Calculated properties

[r²SCAN with HSE06 band edges] lithium indium molybdenum oxide LiInMo3O8 (space group No. 156), substitutional vanadium impurity at the lithium site (remark: further charges may be stable): no. of unpaired e⁻ (charge +3) = 1, no. of unpaired e⁻ (charge +2) = 2, no. of unpaired e⁻ (charge +1) = 3
[r²SCAN] calcium magnesium indium nitride Ca2Mg2In2N (space group No. 141), (1 0 0) face, terminated by Ca2Mg2In2N over Ca2Mg2In2N: γ_surf = 0.70 J/m²